Computed values

Y solute atom at the [0001]-tilt Σ7 (21-30) symmetric GB in hexagonal close-packed Ru, most stable site, one solute atom per 0.61 nm²
functional: r2SCAN meta-GGA
r_min(Y–Ru) measured from the solute: 2.80 Å
net atomic charge of the Y solute (Bader): 1.63 e
V_Vor(Y solute): 18.3 Å3